{"formula": "amorphous Al2O3 film surface with an areal OH density of 7.2/nm²", "case": "reaction O-[C3H9Si]* + GaMe3 → O-GaMe2* + [C3H9Si]Me (GaMe3 = trimethylgallium) at a full inhibitor layer of (dimethylamino)trimethylsilane (bound by SiMe3(NMe2) + H* → SiC3H9* + C2H7N; 2.7 per nm²), less one molecule per cell,, slab cell with a surface area of 1.11 nm²", "xc": "ωB97M-V//r²SCAN+rVV10", "remark": "not checked against measurements; one patch of a glass that a learned potential made; the slab has a lower form", "ΔEr for forming the adsorbed products from the non-interacting reactants [eV]": 0.08, "reaction energy from the separated reactants to the separated products [eV]": 0.67}
{"formula": "one Au atom on an ideal, vacancy-free GaSe ML membrane (freestanding)", "xc": "r²SCAN+rVV10", "remark": "this method missed its lab check", "Eb at the lowest-energy site, relative to the free atom (positive = bound) [eV]": 1.60, "energy relative to bulk Au at its deepest site [eV]": 2.22}